Computed values

Formula; System; Theory; Remark; Result
Ge (Fd-3m) doped with 0.463 at.% substitutional Al (2.0×10²⁰ cm⁻³); periodic charge-neutral doping, pristine r2SCAN lattice constants; DFT-r2SCAN; -; "mean linear lattice strain if the cell were freed 0.013 %; linear lattice strain per dopant density 0.63 Å³"
bulk SiGe (F-43m) in which 1.56% of the silicon sites are occupied by bismuth (impurity density 3.7×10²⁰ cm⁻³); ordered-alloy model, periodic arrangement of neutral dopant atoms, cell size and shape as in the undoped r2SCAN bulk; DFT-r2SCAN; not checked against measurements; "mean linear lattice strain if the cell were freed 0.192 %; linear lattice strain per dopant density 5.24 Å³; computed change in the band gap from the dopants' lattice strain alone 0.009 eV"
As-doped 2H-MoSe2 (P63/mmc) with 2.08% of Se sites substituted (6.7×10²⁰ cm⁻³); bulk layered phase, periodic dopants (q = 0), cell fixed to the undoped r2SCAN+rVV10 lattice; r²SCAN+rVV10; "not checked against measurements; rough, as the carriers share unlike valleys"; "mean linear lattice strain if the cell were freed -0.156 %; lattice strain along c if the cell were freed -0.812 %; lattice strain perpendicular to c if the cell were freed 0.171 %; linear lattice strain per dopant density -2.33 Å³; computed change in the band gap from the dopants' lattice strain alone -0.043 eV"
GaN (P63mc) with Ge on 2.78% of the Ga sites (1.2×10²¹ cm⁻³); periodic array of neutral dopants, at the undoped r2SCAN lattice; DFT-r2SCAN; not checked against measurements; "mean linear lattice strain if the cell were freed 0.171 %; lattice strain along c if the cell were freed 0.253 %; lattice strain perpendicular to c if the cell were freed 0.129 %; linear lattice strain per dopant density 1.40 Å³; computed change in the band gap from the dopants' lattice strain alone -0.038 eV"
Ge (Fd-3m) with Sb on 1.56% of the Ge sites (6.8×10²⁰ cm⁻³); periodic array of neutral dopants, at the undoped r2SCAN lattice; DFT-r2SCAN; rough, as the carriers share unlike valleys; "mean linear lattice strain if the cell were freed 0.424 %; linear lattice strain per dopant density 6.21 Å³"
monoclinic β-Ga2O3 (C2/m) with 2.5% of the Ga atoms replaced by Ce (9.5×10²⁰ cm⁻³); periodic array of neutral dopants, site beside 6 O, at the undoped r2SCAN lattice; DFT-r2SCAN; not checked against measurements; "mean linear lattice strain if the cell were freed 0.580 %; lattice strain along a if the cell were freed 0.636 %; lattice strain along b if the cell were freed 0.733 %; lattice strain normal to a and b if the cell were freed 0.371 %; linear lattice strain per dopant density 6.09 Å³; computed change in the band gap from the dopants' lattice strain alone -0.138 eV"
bulk GaAs (F-43m) in which 3.12% of the arsenic sites are occupied by nitrogen (impurity density 6.9×10²⁰ cm⁻³); periodic charge-neutral doping, pristine r2SCAN lattice constants; DFT-r2SCAN; -; "mean linear lattice strain if the cell were freed -0.647 %; linear lattice strain per dopant density -9.43 Å³"
Si3Ge in the P-4m2 structure with 4.17% Bi occupancy of the Si sublattice (1.5×10²¹ cm⁻³); ordered alloy, periodic array of neutral dopants, site beside 2 Si and 2 Ge, at the undoped r2SCAN lattice, site symmetry mm2; DFT-r2SCAN; "not checked against measurements; another form is close in energy, and other methods may prefer it; rough, as the carriers share unlike valleys"; "mean linear lattice strain if the cell were freed 0.738 %; lattice strain along c if the cell were freed 0.784 %; lattice strain perpendicular to c if the cell were freed 0.715 %; linear lattice strain per dopant density 4.90 Å³; computed change in the band gap from the dopants' lattice strain alone 0.046 eV"
2H-WSe2 (space group P63/mmc) doped with 2.0×10²¹ cm⁻³ arsenic occupying 6.25% of the selenium sites; bulk layered phase, periodic dopants (q = 0), cell fixed to the undoped r2SCAN+rVV10 lattice; r²SCAN+rVV10; "not checked against measurements; rough, as the carriers share unlike valleys"; "mean linear lattice strain if the cell were freed -0.232 %; lattice strain along c if the cell were freed -1.185 %; lattice strain perpendicular to c if the cell were freed 0.245 %; linear lattice strain per dopant density -1.15 Å³; computed change in the band gap from the dopants' lattice strain alone -0.059 eV"
Fd-3m germanium host with bismuth impurities at 3.12% occupancy of the Ge site (1.4×10²¹ cm⁻³); periodic charge-neutral doping, pristine r2SCAN lattice constants; DFT-r2SCAN; rough, as the carriers share unlike valleys; "mean linear lattice strain if the cell were freed 0.959 %; linear lattice strain per dopant density 7.02 Å³"
β-Ga2O3 (C2/m) with substitutional Nb_Ga at a concentration of 3.2×10²¹ cm⁻³ (8.33% of Ga sites); periodic array of neutral dopants, site beside 6 O, at the undoped r2SCAN lattice, site symmetry m; DFT-r2SCAN; not checked against measurements; "mean linear lattice strain if the cell were freed 0.976 %; lattice strain along a if the cell were freed 0.800 %; lattice strain along b if the cell were freed 1.395 %; lattice strain normal to a and b if the cell were freed 0.732 %; linear lattice strain per dopant density 3.08 Å³; computed change in the band gap from the dopants' lattice strain alone -0.230 eV"
P6₃mc phase of ZnO with 1.39% of its zinc atoms replaced by gallium (5.9×10²⁰ cm⁻³); periodic charge-neutral doping, pristine r2SCAN lattice constants; DFT-r2SCAN; not checked against measurements; "mean linear lattice strain if the cell were freed 0.053 %; lattice strain along c if the cell were freed 0.098 %; lattice strain perpendicular to c if the cell were freed 0.031 %; linear lattice strain per dopant density 0.90 Å³; computed change in the band gap from the dopants' lattice strain alone -0.003 eV"
heavily molybdenum-doped SnO2 (P42/mnm) with 2.08% tin-site substitution (5.7×10²⁰ cm⁻³); periodic charge-neutral doping, pristine r2SCAN lattice constants; DFT-r2SCAN; not checked against measurements; "mean linear lattice strain if the cell were freed -0.020 %; lattice strain along c if the cell were freed 0.024 %; lattice strain perpendicular to c if the cell were freed -0.042 %; linear lattice strain per dopant density -0.35 Å³; computed change in the band gap from the dopants' lattice strain alone 0.005 eV"
Fd-3m germanium host with indium impurities at 3.12% occupancy of the Ge site (1.4×10²¹ cm⁻³); periodic charge-neutral doping, pristine r2SCAN lattice constants; DFT-r2SCAN; -; "mean linear lattice strain if the cell were freed 0.495 %; linear lattice strain per dopant density 3.62 Å³"
Ge (Fd-3m) doped with 0.463 at.% substitutional Sn (2.0×10²⁰ cm⁻³); periodic charge-neutral doping, pristine r2SCAN lattice constants; DFT-r2SCAN; -; "mean linear lattice strain if the cell were freed 0.073 %; linear lattice strain per dopant density 3.62 Å³"
heavily fluorine-doped SnO2 (P42/mnm) with 1.04% oxygen-site substitution (5.7×10²⁰ cm⁻³); periodic charge-neutral doping, pristine r2SCAN lattice constants; DFT-r2SCAN; not checked against measurements; "mean linear lattice strain if the cell were freed 0.166 %; lattice strain along c if the cell were freed 0.218 %; lattice strain perpendicular to c if the cell were freed 0.140 %; linear lattice strain per dopant density 2.89 Å³; computed change in the band gap from the dopants' lattice strain alone -0.060 eV"
In-site-doped InGaZnO4 (R3m, Si/(Si + In) = 4 at.%, N_Si = 4.9×10²⁰ cm⁻³); crystal with Ga and Zn segregated by layer, superlattice of neutral dopant atoms, dopant-free r2SCAN cell parameters; DFT-r2SCAN; not checked against measurements; "mean linear lattice strain if the cell were freed -0.165 %; lattice strain along c if the cell were freed 0.027 %; lattice strain perpendicular to c if the cell were freed -0.261 %; linear lattice strain per dopant density -3.36 Å³; computed change in the band gap from the dopants' lattice strain alone 0.014 eV"
Si (Fd-3m) doped with 1.85 at.% substitutional Sb (9.2×10²⁰ cm⁻³); periodic charge-neutral doping, pristine r2SCAN lattice constants; DFT-r2SCAN; -; "mean linear lattice strain if the cell were freed 0.294 %; linear lattice strain per dopant density 3.20 Å³"
bulk InAs (F-43m) in which 3.12% of the indium sites are occupied by zinc (impurity density 5.6×10²⁰ cm⁻³); periodic doping with neutral atoms, cell held at the pristine r2SCAN+rVV10 size and shape; DFT-r2SCAN; not checked against measurements; "mean linear lattice strain if the cell were freed -0.256 %; linear lattice strain per dopant density -4.61 Å³; computed change in the band gap from the dopants' lattice strain alone 0.042 eV"
SnO2:W (P42/mnm, 6.25% of the Sn sublattice, [W] = 1.7×10²¹ cm⁻³); periodic charge-neutral doping, pristine r2SCAN lattice constants; DFT-r2SCAN; not checked against measurements; "mean linear lattice strain if the cell were freed 0.103 %; lattice strain along c if the cell were freed 0.349 %; lattice strain perpendicular to c if the cell were freed -0.020 %; linear lattice strain per dopant density 0.60 Å³; computed change in the band gap from the dopants' lattice strain alone -0.046 eV"
monoclinic β-Ga2O3 (C2/m) with 1.67% of the O atoms replaced by Cl (9.5×10²⁰ cm⁻³); periodic array of neutral dopants, site beside 3 Ga (1 of them tetrahedral), at the undoped r2SCAN lattice; DFT-r2SCAN; not checked against measurements; "mean linear lattice strain if the cell were freed 0.518 %; lattice strain along a if the cell were freed 0.443 %; lattice strain along b if the cell were freed 0.463 %; lattice strain normal to a and b if the cell were freed 0.647 %; linear lattice strain per dopant density 5.44 Å³; computed change in the band gap from the dopants' lattice strain alone -0.125 eV"
Si3Ge in the P-4m2 structure with 12.5% N occupancy of the Ge sublattice (1.5×10²¹ cm⁻³); ordered alloy, periodic array of neutral dopants, at the undoped r2SCAN lattice, site symmetry m; DFT-r2SCAN; "not checked against measurements; another form is close in energy, and other methods may prefer it"; "mean linear lattice strain if the cell were freed -1.025 %; lattice strain along c if the cell were freed -0.954 %; lattice strain perpendicular to c if the cell were freed -1.060 %; linear lattice strain per dopant density -6.80 Å³; computed change in the band gap from the dopants' lattice strain alone -0.074 eV"
SnO2:Mo (P42/mnm, 4.17% of the Sn sublattice, [Mo] = 1.1×10²¹ cm⁻³); periodic charge-neutral doping, pristine r2SCAN lattice constants; DFT-r2SCAN; not checked against measurements; "mean linear lattice strain if the cell were freed -0.041 %; lattice strain along c if the cell were freed 0.045 %; lattice strain perpendicular to c if the cell were freed -0.084 %; linear lattice strain per dopant density -0.36 Å³; computed change in the band gap from the dopants' lattice strain alone 0.011 eV"
bulk SiGe (F-43m) in which 3.12% of the germanium sites are occupied by thallium (impurity density 7.3×10²⁰ cm⁻³); ordered-alloy model, periodic arrangement of neutral dopant atoms, cell size and shape as in the undoped r2SCAN bulk; DFT-r2SCAN; not checked against measurements; "mean linear lattice strain if the cell were freed 0.282 %; linear lattice strain per dopant density 3.85 Å³; computed change in the band gap from the dopants' lattice strain alone 0.013 eV"